CaMgAg4Se8 [I-4] was studied in TM, where its V/N equals 22.6 Å³/atom.
ZnLiSr [P4/nmm, #129] was studied in AM05, where its V/N equals 27.0 Å³/atom.